{"formula": "free-standing (1̄11) slab of monoclinic (P21/c) ZrO₂ with 6 cation layers", "case": "2×1, bare, 1 Si for Zr per cell (89 Å²), dopants in the cation layer just beneath the outermost one", "xc": "r2SCAN on r2SCAN+rVV10 geometries", "remark": "not checked against measurements", "solution energy (taking up α-cristobalite and giving off monoclinic ZrO2) [eV per Si]": 2.119, "change on doping in the vacuum-level step (face near the dopants minus far face) [eV]": -0.06}
{"formula": "zinc-blende GaAs", "sg": "F-43m", "case": "Se on As's site, in its lowest form at each charge", "xc": "r²SCAN", "isotropic principal value of the elastic dipole (positive if it expands the crystal) (charge +1, Fermi level at the valence band top) [eV]": 2.0}
{"formula": "α-cristobalite SiO₂(101) surface with 4.9 single silanol groups per nm²", "case": "band of the Si-O stretch of O bonded to Hf and Si (mixed with the Hf-O stretch of O bonded to Hf and Si; one mode per cell) at the reacting site before the step O-HfCl3* + HCOOH → O-HfCl2(O2CH)* + HCl (earlier: HfCl4 binds at O-H and loses Cl as HCl), cell area 1.6 nm²", "xc": "r2SCAN+rVV10", "mean length of the stretching bonds [Å]": 1.620, "Cartesian force constant between the bond's two atoms (along the bond) [eV/Å²]": 23.5, "share of the named motion in the band [%]": 53}
{"formula": "non-crystalline In-Zn oxide of metal composition In:Zn = 5:1", "case": "In atom (bonded to 6 O; 3.78 Å from the defect) at an O vacancy (charge 0; the missing O was bonded to 4 In; nearest metals In at 1.9 Å, In at 1.9 Å, In at 2.3 Å, In at 2.4 Å and In at 3.8 Å)", "xc": "HSE06 on r2SCAN geometries", "remark": "such values missed their lab check, which had only other elements; a learned potential made the glass; it may ionize in a larger cell; the sign means little, as η is near 1", "quadrupole coupling C_Q of ¹¹⁵In [MHz]": -164}
{"formula": "Al1 Ir1", "sg": "Pm3̄m", "case": "Br trapped at a vacancy of Ir, Br adjacent to 8 Al and 5 Ir, including the cost of creating the Ir vacancy, relative to gas-phase Br₂ and pure iridium", "xc": "PBEsol on rescaled r2SCAN geometries", "remark": "not checked against measurements; the real crystal is probably full of vacancies, unlike this ideal one", "solution energy (without zero-point energy) [eV]": 5.37, "solution energy (with zero-point energy from r2SCAN) [eV]": 5.38}
{"formula": "Al1 C1 Ta2", "sg": "P6₃/mmc", "case": "iron at an interstitial site (Feᵢ)", "xc": "RPBE on r2SCAN geometries", "remark": "not checked against measurements", "solution energy (against bulk Fe) [eV]": 1.57}
{"formula": "rutile (TiO₂)", "case": "titanium-site ruthenium (RuTi), charge +2, spin 1, about C2 symmetry, nucleus: Ru with 6 O at 1.80 to 2.07 Å, part of the defect and with the most spin", "xc": "HSE", "net spin on the atom (in its Voronoi cell) [electrons]": 1.385, "net s spin on the atom (in its PAW sphere) [electrons]": 0.005, "net p spin on the atom (in its PAW sphere) [electrons]": 0.003, "net d spin on the atom (in its PAW sphere) [electrons]": 1.377, "net f spin on the atom (in its PAW sphere) [electrons]": 0.001}
{"formula": "θ-TaN(0001), with a full layer of NH in the places of the next N", "case": "reaction N-Ta(NMe2)4* + N → N-Ta(NMe2)3(NMeCH2)* + NH (hydrogen abstraction by a radical; following N-H* + Ta(NMe2)5 → N-Ta(NMe2)4* + HNMe2; the grafted Ta is bonded to one N of the surface), 0.89 nm² cell", "xc": "rev-vdW-DF2//r2SCAN+rVV10", "remark": "not checked against measurements; its electronic state is in doubt", "adsorption energy before reaction (negative if bound) [eV]": -0.44, "reaction energy (from the separated reactants to the separated products) [eV]": -0.06, "reaction energy (from the separated reactants to the adsorbed products, before desorption) [eV]": -1.07, "desorption energy of the gaseous product [eV]": 1.01}
{"formula": "Ge(111), with one H on each top Ge atom", "case": "etch step (*Ge)GeH2(OH) + H2O(g) → *GeH + GeH2(OH)2(g) (H2O breaking the last Ge-Ge back bond), 1.25 nm² cell", "xc": "r2SCAN+rVV10", "zero-point correction to the activation barrier (from the adsorbed state) [eV]": 0.00, "zero-point correction to the transition-state energy (relative to the separated reactants) [eV]": 0.07, "zero-point correction to the adsorption energy before reaction [eV]": 0.07, "zero-point correction to the reaction energy (from the separated reactants to the separated products) [eV]": -0.02}
{"formula": "Mg migration along the Σ9 (221)[11̄0] symmetrical tilt grain boundary in fcc Cu", "xc": "r²SCAN", "remark": "this method missed its lab check", "activation energy including any defect formation (along [1-10]) [eV]": 0.86, "activation energy including any defect formation (along [11-4]) [eV]": 1.35}
{"formula": "cubic Y₂O₃", "sg": "Ia3̄", "case": "pair made of oxygen-site nitrogen and yttrium-site calcium (NO–CaY), charge +2, spin 1, on the Y site with 6 O at a mean 2.28 Å, about C1 symmetry, nucleus: Y with 6 O at 2.16 to 2.63 Å, 3.4 Å from the atom with the most spin", "xc": "HSE", "net spin on the atom (in its Voronoi cell) [electrons]": 0.006, "net s spin on the atom (in its PAW sphere) [electrons]": 0.001, "net p spin on the atom (in its PAW sphere) [electrons]": 0.005, "net d spin on the atom (in its PAW sphere) [electrons]": 0.003, "net f spin on the atom (in its PAW sphere) [electrons]": 0.001}
{"formula": "otherwise bare InN(101̄0)", "case": "reaction In(CH3)3(g) + NH2* → NH(In(CH3)2)* + CH4(g) (exchange with a surface group; the two bonds swap partners) at a surface In atom, adjacent N-H group, surface supercell of 1.61 nm²", "xc": "HSE06-D3(BJ)//r2SCAN+rVV10", "remark": "not checked against measurements; other bonds change too; the surface rearranged as it relaxed", "reaction energy (from the separated reactants to the separated products) [eV]": -1.90, "reaction energy (from the separated reactants to the adsorbed products, before desorption) [eV]": -2.20, "desorption energy of the gaseous product [eV]": 0.30}